Formula; Space group; Case; Theory; Remark; Result
Si; -; cobalt on a lattice site (Co_Si), charge -1, spin 1, about Cs symmetry, nucleus: Si with 4 Si at 2.34 to 2.36 Å, 5.93 Å from the atom with the most spin; HSE06; the isotropic part lacks core polarization; "²⁹Si A-tensor principal component of least magnitude -6.29 MHz; median-magnitude eigenvalue of A(²⁹Si) -6.52 MHz; largest-magnitude principal component of A(²⁹Si) -8.97 MHz"
amorphous Ga-Zn-O with Ga:Zn = 5:1; -; "Ga atom (bonded to 5 O; 3.63 Å from the defect) at interstitial H (charge -1; as H on metal; nearest metals Zn at 1.7 Å, Ga at 1.7 Å, Zn at 3.1 Å, Ga at 3.2 Å and Zn at 3.2 Å)"; r2SCAN; "not checked against measurements; a learned potential made the glass; usually not the lowest form at this charge; includes a lasting rearrangement of the glass; without the cell's charged background, about 0.2 eV higher per unit of positive charge; with the core hole its sign may differ"; "initial-state gallium 1s core-electron binding energy minus its mean value in the film without defects -0.23 eV; initial-state chemical shift of the Ga 1s XPS binding energy from the same atom's defect-free value -0.06 eV"
SiH3* → SiH2* + H* on Co/Si-terminated CoSi(100); -; -; RPBE//rev-vdW-DF2; -; reaction barrier measured from the adsorbed reactant 0.18 eV
HfO4Zr; No. 7; hafnium monovacancy (V_Hf), polar orthorhombic phase, Hf and Zr in alternate (001) planes, charge -1, spin 1/2, about C1 symmetry, nucleus: Zr with 7 O at 2.04 to 2.29 Å, 5.12 Å from the atom with the most spin; DD-PBE0 on HSE06 geometries; the state is in doubt; spin density integrated over the atom's Voronoi cell 0.000 electrons
chlorine-decorated oxygen vacancy close to the a-Al2O3/bixbyite-In2O3(001) interface; -; 2.4 Å deep in bixbyite-phase In2O3, relative to interface 1; r2SCAN; "one site in one model; not checked against measurements"; "energy change on passivation, with atoms drawn from or returned to molecular Cl2 and the Fermi energy at the bandgap center of bixbyite-phase In2O3 (negative if energy is released) -0.58 eV; passivation reaction energy (negative if exothermic) from HCl, releasing 1/2 H2 (Fermi level at mid-gap of bixbyite In2O3) 0.39 eV"
amorphous mixed oxide of indium, gallium and zinc in the atomic proportions 2:3:1; -; In atom (bonded to 5 O at 2.09 to 2.36 Å), quenched sample no. 1, free of defects; LAK on r²SCAN geometries; "such values missed their lab check, which had only other elements; a learned potential made the glass"; ¹¹⁵In NQCC (C_Q) 153 MHz
AlClI3* → AlClI2* + I* on Al/Co-terminated CoAl(110); -; -; rev-vdW-DF2; "this method missed its lab check; the saddle is mainly another motion than the bond's breaking"; reaction barrier measured from the adsorbed reactant 0.06 eV
(010) surface of fluorinated β-Ga2O3, 11.6 F atoms/nm²; -; ligand transfer F* + NbCl5 → Cl* + NbFCl4, which hands Cl to a top Ga atom (originally bonded to 3 F and 2 O), A = 1.37 nm² per surface cell; r²SCAN+rVV10; the surface is metastable, as it has a lower form; "chlorine-gallium distance in the transition-state geometry, for the bond that forms 2.22 Å; niobium-fluorine distance in the transition-state geometry, for the bond that forms 1.98 Å; interatomic Nb-Cl distance in the activated complex (bond cleaved by the reaction) 3.43 Å; interatomic F-Ga distance in the activated complex (bond cleaved by the reaction) 2.00 Å; lower bound on the imaginary frequency of the transition state 57 cm-1"
Pb adatom on suspended graphene with a V4 vacancy (a C atom plus its three nearest neighbours); -; where the adatom comes to rest; r²SCAN+rVV10; this method missed its lab check; distance of the atom from the monolayer mid-plane 2.21 Å
near-interfacial V_O in model 2 of an amorphous SiO2/InGaZnO4 bilayer, both layers amorphous; -; 1.2 Å into the amorphous InGaZnO4 from interface 1, total charge +1, reaction: H in the O vacancy → the vacancy + H on a nearby anion; HSE06 + transition-state theory with a kT/h prefactor; "one path at one site in one model; not checked against measurements"; "log10 of the ZPE-corrected forward rate constant in s⁻¹ at 125 °C -3.2; log10 of the ZPE-corrected forward rate constant in s⁻¹ at 400 °C 3.6"
aqueous conversion of [In(C10H8N2)(H2O)4]³⁺ (octahedral, singlet, ligand bound by 2 ring N) to [In(C10H8N2)(H2O)5]³⁺ (capped trigonal prismatic, singlet, ligand bound by 2 ring N); -; "balanced by liquid water; ligand, in any protonation state: 2,2′-bipyridine"; PBE0-D3(BJ)/SMD//B3LYP-D4 with no outer waters; not checked against measurements; ΔG° at 25 °C 21.0 kJ mol⁻¹
reaction Mo((CH3)3CN)2(N(CH3)2)2* → Mo((CH3)3CN)2(CH3NCH2)(N(CH3)2)* + H* on Si-terminated tetragonal MoSi2(112); -; -; harmonic transition-state theory on optB88-vdW//rev-vdW-DF2; "the same calculation in rev-vdW-DF2 missed its lab check on barriers; the surface itself rearranges; the barrier may be far too high, as the path may not begin at the reactant's lowest pose"; "base-10 logarithm of the forward reaction rate constant in s⁻¹ at 200 °C -2.4; base-10 logarithm of the forward reaction rate constant in s⁻¹ at 300 °C 0.0; base-10 logarithm of the forward reaction rate constant in s⁻¹ at 400 °C 1.7; base-10 logarithm of the per-site reverse rate constant in s⁻¹ at 300 °C and unit coverages -0.2; log₁₀ of the surface reaction probability per collision from the gas phase at 300 °C 0.0"
Al(CH3CH(CH2)CH3)2(iPr-amd) adsorbed on Al/Ni-terminated NiAl(110); -; iPr-amd: N,N'-diisopropylacetamidinate; RPBE//rev-vdW-DF2; the same calculation in rev-vdW-DF2 missed its lab check; "chemisorption or physisorption energy (negative if bound) 0.49 eV; formation energy (reference phases: Al(s), CH4(g), NH3(g), H2(g)) 14.31 eV"
amorphous In-Ga-Zn oxide (In:Ga:Zn = 1:2:1); -; "O atom (bonded to 1 In and 2 Ga; 2.70 Å from the defect) at an O vacancy holding two H (charge +2; as one H on metal and a hydroxyl; the missing O was bonded to 1 In, 2 Ga and 1 Zn; nearest metals Zn at 1.8 Å, In at 2.0 Å, Ga at 2.4 Å, Ga at 2.8 Å and Ga at 3.2 Å)"; LAK on r²SCAN geometries; "such values missed their lab check; a learned potential made the glass; includes a lasting rearrangement of the glass"; ¹⁷O QCC (C_Q) 4.98 MHz
(2×2)-O_fcc/Ir(111) at θ_O = 0.25; -; "surface Ir atom (bonded to H and 9 Ir, and to Si of the adsorbate; 1.1 Å below the adsorbate-free surface's top heavy atom; one of 4 alike) beside reacted Si2H6 (split into HOSi (with O from the slab, on Ir), 4 × H (on Ir) and SiH (on Ir and O)), adsorption density 0.98 nm⁻²"; r²SCAN ΔSCF on r²SCAN+rVV10 geometries; "its lab check passed, but had no case like this; other products may be lower"; "Ir 4f7/2 BE (vs. EF, one-point calibration to experiment) 60.73 eV; Ir 4f7/2 chemical shift referenced to the substrate's own Ir 4f7/2 line -0.07 eV; Ir 4f7/2 BE shift from the substrate line (initial-state part only) -0.40 eV; core-hole screening contribution to the Ir 4f7/2 BE shift relative to the substrate signal 0.33 eV"
dried a-SiO2 with strained, exposed Si sites and 1.4 free OH/nm²; -; "reaction HfCl4 → HfCl3* + Cl* at a full inhibitor layer of butanethiol (bound by BuSH → C4H9S* + H*; 0.7 per nm²), slab cell with a surface area of 1.45 nm²"; ωB97M-V//r²SCAN+rVV10; "not checked against measurements; one patch of a glass that a learned potential made; the slab has a lower form"; ΔE_rxn (separated reactants → adsorbed products) -1.23 eV
gaseous tetrakis(diethylamido)titanium (Ti(NEt2)4); -; "C atom (bonded to 2 H, N and C; one of 8 alike), isolated molecule"; r²SCAN ΔSCF on r²SCAN+rVV10 geometries; -; "C 1s ionization potential (IP, relative to vacuum, aligned to one experimental line) 290.64 eV; C 1s binding energy shift relative to C bonded to 4 H in gas-phase CH4 -0.20 eV; initial-state component of the C 1s binding energy shift with respect to C coordinated by 4 H atoms in gaseous CH4 1.04 eV; core-hole screening part of the C 1s CLS relative to C coordinated to 4 H in an isolated CH4 molecule -1.24 eV"
MoSSe on WSe2 (bilayer, AbA CbC, Se-Mo-S bottom to top); -; stacking order: bottom → top, anions: uppercase, in-plane lattices: strained to match; HSE06 on r²SCAN+rVV10 geometries; not checked against measurements; calculated energy gap 1.6 eV
hydrogenated a-Si containing 10 atomic percent hydrogen (represented by H12Si108); -; reaction Si-H + H2O → Si-OH + H2 of one molecule with one Si-H bond, at one 1.5 Å bond picked as typical, with the attacked Si bonded to 2 H and 2 Si, and the leaving H to 1 Si; rev-vdW-DF2 on r²SCAN+rVV10 geometries; "not checked against measurements; a learned potential made the glass; some cells of the glass have a lower form"; insertion energy of the intact molecule from the gas phase to a site beside the bond in the empty glass 0.08 eV
HF2⁻-mediated Si–N bond breaking in the Si(OH)3-NHSiF3 cluster model of silicon nitride in water; -; associative pathway, 3 additional explicit waters, etchant concentration 1 mol/L; r²SCAN-D4/SMD//B3LYP-D4; "this method missed its lab check; the change with temperature is unreliable; a lower path may exist; ωB97M-V's Si-N barriers are far below those from measured etch rates"; log10 of the Eyring rate constant per bond (s⁻¹) at 80 °C and 1 M etchant 1.2
InGaZnO4; P2/m; vanadium (V, which isn't a vacancy) on Ga's site, Ga and Zn ordered in rows, charge +1, spin 1/2, about Cs symmetry, nucleus: V with 5 O at 1.71 to 2.12 Å, part of the defect and with the most spin; r²SCAN on HSE06 geometries; "transition-metal guests' couplings missed their lab check; the orbital term is left out, and may be large"; "A_iso(⁵¹V) -92.1 MHz; b(⁵¹V) (A∥ = a + 2b) -102 MHz"
gas-phase formation of Al(CH3O)(CH3)2 and H2 from AlH(CH3)2 and CH3OH by protonolysis; -; -; ωB97X-D3(BJ); -; "entropy of activation at 298 K and 1 bar (singlet pathway, from separated reactants) -162.8 J/(mol K); ΔZPVE from the separated reactants to the singlet TS -1.6 kJ mol⁻¹"
gas-phase reaction La(OiPr)3 + H2O → La(OH)(OiPr)2 + iPrOH; -; -; ωB97M-V//PBE0-D3(BJ); not checked against measurements; "reaction enthalpy at 298 K 6.4 kJ mol⁻¹; reaction free energy at 298 K and 1 bar -4 kJ mol⁻¹; reaction free energy at 500 K and 1 bar -13 kJ mol⁻¹; reaction free energy at 700 K and 1 bar -23 kJ mol⁻¹"
two-atom system of uncharged V and Ga in free space; -; spin treatment: unrestricted, state: lowest found; scalar-relativistic r²SCAN; -; "Nα − Nβ at R = 0.6 Å 2; Nα − Nβ at R = 0.7 Å 2; Nα − Nβ at R = 0.8 Å 2; Nα − Nβ at R = 0.9 Å 2; Nα − Nβ at R = 1 Å 2; Nα − Nβ at R = 1.1 Å 2"
gaseous InS⁺; -; triplet, cation of: indium monosulfide; B2GP-PLYP-D3(BJ)//ωB97X-D3(BJ); the singlet is spin-contaminated, so the true gap is probably about twice this; ΔE_elec(singlet − triplet) 0.54 eV
a-HfO2 (6.7 OH/nm²); -; "reaction O-H* + HfCl4 → O-HfCl3* + HCl at a full inhibitor layer of trimethoxy(propyl)silane (bound by Si(nPr)(OMe)3 + H* → SiC5H13O2* + CH4O; 2.5 per nm²), 1.19 nm² periodic slab, gas held at 10 Pa"; transition-state theory on optB88-vdW//r²SCAN+rVV10; "not checked against measurements; from a constrained structure, not a true saddle; one patch of a glass that a learned potential made; the true top may be higher; with estimated vibrations"; lg(k/s⁻¹) for the reaction starting from the adsorbed state, 250 °C -2.8
bare C54-phase TiSi2(001); -; "reaction Ru(dmbd)(CO)3 → C9H9O3Ru* + H* (by C-H scission; Ru(dmbd)(CO)3 = tricarbonyl(2,3-dimethylbutadiene)ruthenium), slab cell with a surface area of 1.57 nm²"; rev-vdW-DF2//r²SCAN+rVV10; "not checked against measurements; other bonds change too; the slab has a lower form"; ΔE_rxn (separated reactants → adsorbed products) -2.15 eV
HCOO(ads) on O-precovered Ru(0001) with an O areal density of 11.8 × 10^14 cm⁻²; -; lateral cell area: 1.02 nm²; RPBE//rev-vdW-DF2; the same calculation in rev-vdW-DF2 missed its lab check on clean surfaces; "formation energy E_f with respect to gaseous H2O, CH4 and H2 2.88 eV; ΔE_ads relative to the clean surface (positive = weaker adsorption) 1.31 eV"
Si substituting for Se in free-standing monolayer 1T-PtSe2; -; -; r²SCAN+rVV10; such values missed their lab check; "(+1/0) donor level above the valence band -0.10 eV; (+1/0) donor level below the conduction band 1.67 eV; defect level ε(+1/0) with respect to the vacuum level -6.05 eV; (0/-1) acceptor level above the valence band 1.49 eV; (0/-1) acceptor level below the conduction band 0.08 eV; defect level ε(0/-1) with respect to the vacuum level -4.46 eV"
gas-phase dissociative ionization e⁻ + Ru(allyl)2(CO)2 → Ru(allyl)(CO)2⁺ + allyl + 2 e⁻; -; -; B2GP-PLYP-D3(BJ)//ωB97X-D3(BJ); not checked against measurements; Eth (thermochemical, 0 K) 9.95 eV
HfO4Si; No. 141; fluorine incorporated on the oxygen sublattice (F_O), charge 0, spin 1/2, about Cs symmetry, nucleus: F with 2 Hf at 2.09 to 2.24 Å and 1 O at 2.39 Å, part of the defect, 2.56 Å from the atom with the most spin; PBEsol on HSE06 geometries; this charge is never the stable one; spin density integrated over the atom's Voronoi cell 0.000 electrons
an O vacancy with added H near the interface of amorphous Al2O3 on amorphous InGa3Zn2O8; -; 4.9 Å into the amorphous InGa3Zn2O8 from interface 1; r2SCAN; "one site in one model; a lower structure may be missing; the passivant doesn't stay bonded at the defect; includes a wider rearrangement of the stack; its depth differs with its charge; not checked against measurements"; "hydrogen binding energy (positive when bound, relative to the free atom) for EF at the top of the valence band of amorphous InGa3Zn2O8 4.77 eV; dissociation energy for release of a free H atom, EF at midgap of a-InGa3Zn2O8 3.92 eV; binding energy Eb referenced to an isolated H atom, positive for a bound state, for the Fermi level at the conduction band minimum of amorphous InGa3Zn2O8 3.06 eV"